With PBEsol, we obtain for hexagonal RbPbP in P6<sub>3</sub>mc an electron band mass of 0.26 m0.
With PET-OMat-S (machine-learned potential), we obtain for tetragonal Cu<sub>3</sub>Bi in I4/mmm (in the unit cell of Ni<sub>3</sub>Bi) an arithmetic mean of the Voigt and Reuss shear moduli of 18.12 GPa, a Hill-averaged Young's modulus of 52.47 GPa, an elastic stiffness constant C<sub>11</sub> of 202.3 GPa, an elastic stiffness constant C<sub>12</sub> of 131.7 GPa, an elastic stiffness constant C<sub>13</sub> of 157.1 GPa and an elastic stiffness constant C<sub>33</sub> of 213.6 GPa.
Calculations on rhombohedral Hf<sub>3</sub>Ti<sub>2</sub>O<sub>10</sub> in R-3m with TM yield a calculated E<sub>gap</sub> of 1.81 eV.
Calculations on tetragonal Ba<sub>2</sub>AgSbO<sub>6</sub> in I4/m with AM05 yield an electron band mass of 2.18 m0.